First-principles data

At the r²SCAN+rVV10 level, SnWS4 (Pmma, No. 51) (remark: doubtful: it relaxed to a cell whose proportions differ from the given one's by over 8%) shows a ΔH_f of -0.44 eV atom⁻¹.
At the DFT-r2SCAN level, HgZnMgTe3 (Imm2, No. 44) shows a ΔH_f of -0.59 eV atom⁻¹.
At the DFT-PBE level, TaFeCa2O6 (I4/m, No. 87) (remark: not the ground state) shows a ΔH_f of -2.58 eV atom⁻¹.
At the LAK level, Sn2GeSi (P3m1, No. 156) shows a ΔH_f of 0.14 eV atom⁻¹.
At the PET-MAD-S 1.6 (machine-learned potential) level, BiNaRb2F6 (P4/mmm, No. 123) shows a ΔH_f of -2.80 eV atom⁻¹.
At the MS2 level, SnHf2MoS8 (P3m1) (remark: doubtful: it includes the strain energy of another functional's geometry) shows a ΔH_f of -1.05 eV atom⁻¹.
According to MACE-MPA-0 (machine-learned potential), AgNaI2O6 (Pc, No. 7) (remark: doubtful: it relaxed to a cell whose proportions differ from the given one's by over 8%) has a ΔH_f of -0.79 eV atom⁻¹.
At the DFT-PBEsol level, WCr3Sb4 (P2/m, No. 10) shows a ΔH_f of 0.28 eV atom⁻¹.
According to DFT-PBE, NbTaN2 (Pmma, No. 51) has a ΔH_f of -1.11 eV atom⁻¹.
At the DFT-r2SCAN level, TiTaSi2 (Cmmm, No. 65) shows a ΔH_f of -0.37 eV atom⁻¹.
At the vdW-DF-cx level, Mo3TaSe5Te3 (Pm, No. 6) (remark: doubtful: it includes the strain energy of another functional's geometry) shows a ΔH_f of -0.53 eV atom⁻¹.
According to DFT-PBE, Co2LiNaO4 (P2/m, No. 10) has a ΔH_f of -1.40 eV atom⁻¹.
According to DFT-PBE, Na2Au4CdS4 (Ibam) has a ΔH_f of -0.50 eV atom⁻¹.
According to DFT-PBEsol, Ge3N2 (R-3m, No. 166) (remark: doubtful: it includes the strain energy of another functional's geometry) has a ΔH_f of 0.27 eV atom⁻¹.
At the PBE+U level, V3RbF10 (Pmma, No. 51) shows a ΔH_f of -3.20 eV atom⁻¹.
According to revTPSS, FeMn2CSn (P4/mmm) has a ΔH_f of -0.10 eV atom⁻¹.